Simulation summary

1. TaCo2Sb2 (space group P-3m1, #164): PBEsol computed band gap 0.00 eV